Computed values

1. AuAs4 [P21/c]: DFT (r2SCAN) interband ε2 at 3 eV 16, interband ε2 at 5 eV 11
2. NbFeNiRh [Pmmm]: DFT (r2SCAN) average Nb Bader charge 1.23 e, average Fe Bader charge 0.10 e, average Ni Bader charge -0.42 e, average Rh Bader charge -0.91 e
3. Na5USe5 [C2/m]: r²SCAN+rVV10 effective hole mass along a direction tilted 8° from the c axis 4.6 m_0, hole eff. mass (8° from bc-plane normal) 12 m_0, hole effective mass along b 14 m_0
4. Ti7Bi [I4/mmm]: DFT (r2SCAN) nearest-neighbour Ti–Ti distance 2.86 Å, minimum Ti–Bi interatomic distance 2.89 Å
5. CaPd2In2 [P4/nmm]: DFT (r2SCAN) absorption cross section per unit volume of a small sphere in water from 400 to 700 nm 37 μm²/μm³, absorption cross section per unit volume of a small sphere in water from 700 to 1350 nm 3.7 μm²/μm³
6. RbCaInCl6 [P-31c]: r²SCAN+rVV10 principal EFG component Vzz at the Rb site -1.33 ×10²¹ V/m², asymmetry parameter η of the Rb EFG tensor 0.00, modulus of the rubidium nuclear quadrupole coupling e²Qq/h 4.31 MHz, max. NQR freq. (Rb) 2.15 MHz, principal EFG component Vzz at the Ca site 0.77 ×10²¹ V/m², asymmetry parameter η of the Ca EFG tensor 0.00
7. AuSbSe [C2/c]: r²SCAN+rVV10 occupation n_5d per Au atom 9.5, occupied Au 5d band center relative to the valence band maximum -4.72 eV, occupation n_5s per Sb atom 1.8, occupied Sb 5s band center relative to the valence band maximum -9.11 eV, occupation n_5p per Sb atom 3.0, occupied Sb 5p band center relative to the valence band maximum -3.59 eV
8. Ru3Al2Si3 [P-1]: DFT (r2SCAN) average volume per atom 13.9 Å³ per atom
9. CaNiCu11 [C2/m]: DFT (r2SCAN) CIE 1976 lightness 83, a* 1, CIE b* 5, CIELAB chroma C* 5
10. YScMg2Ag4 [R-3m]: DFT (r2SCAN) CIE 1976 lightness 76, a* 2, CIE b* 5, CIELAB chroma C* 6
11. Ba7H12Cl2 [P-6]: DFT (r2SCAN) ratio of bulk modulus to shear modulus 1.61, longitudinal acoustic velocity 3.80 km s⁻¹, transverse elastic wave velocity vt 2.21 km s⁻¹, average elastic wave velocity vm 2.45 km s⁻¹, T_Debye 270 K, glass limit of κ_lat 0.62 W/(m·K)
12. TiZn7 [R-3m]: DFT (r2SCAN) R(450 nm) 63 %, R(550 nm) 59 %, R(633 nm) 59 %, R(650 nm) 59 %
13. Na2CaTeS4 [Imma]: DFT (r2SCAN) me* (DOS) 0.64 m_0, conduction band effective density of states Nc at room temperature 1.3e+19 cm⁻³, energy separation between the two lowest conduction bands 1.05 eV, hole eff. mass 0.76 m_0, m*_DOS,h 0.89 m_0, effective density of states in the valence band at room temperature 2.1e+19 cm⁻³
14. ScTiCu4Sn2 [P4/mmm]: DFT (r2SCAN) magnitude of ms(Ti) with SOC 0.64 μB
15. Hf3FeAl12 [P4/mmm]: DFT (r2SCAN) average spin moment per Fe atom including induced moments 1.87 μB
16. Ni4PdAlAs [P4/mmm]: DFT (r2SCAN) resistivity–mean free path product along the worst axis 38.0 ×10⁻¹⁶ Ω m²